* Li4ZrO4 in Cmcm: r2SCAN+rVV10 formation energy per atom -2.6 eV per atom [experimental value: Li4ZrO4 (phase not stated): formation enthalpy -567 kcal/mol, or -2.73 eV/atom (single crystal, 298 K)]
* tetragonal La2CdO2Se2 in P4_2/nmc, tetragonal: r2SCAN+rVV10 formation energy per atom -2.7 eV per atom
* Ag2HgSnTe4 in I-4: r2SCAN+rVV10 formation energy per atom -0.1 eV per atom
* spinel ZFO in Fd-3m, cubic: HSE06 hybrid DFT formation energy per atom -1.7 eV per atom [experimental value: formation enthalpy -1169.4 kJ/mol]
* Cu8Mg16In7TaSe32 in P1: r2SCAN+rVV10 modulus of rigidity (G) 18 GPa, Young's modulus (Y) 48 GPa
* (1 0 1) triclinic copper metavanadate surface in P-1, triclinic: r2SCAN+U surface energy σ 0.5 J/m2
* orthorhombic Zn2GeSiN4 in Pmn2_1, orthorhombic: r2SCAN meta-GGA mean atomic volume 11 Å³ per atom
* trigonal nickel titanium in P-3, trigonal: r2SCAN meta-GGA modulus of rigidity (G) 41 GPa, Young's modulus (Y) 114 GPa [experimental value: TiNi (austenite, Pm-3m): Young's modulus 83 GPa (approximate value); TiNi (phase not stated): shear modulus 27 GPa (parent (austenite) phase)]